Calculated properties

Pd; AM05; DOS near EF (about ±0.2 eV) 2.112 states/eV per atom; Fermi velocity averaged over the Fermi surface 2.974 10⁵ m/s; ħω_p (directional average) 7.455 eV; ρ0λ averaged over transport directions 4.130 10⁻¹⁶ Ω m²; vs experiment: plasma energy = 6.5 eV (crystalline, Drude range up to 0.16 eV, damping 0.16 eV, optical)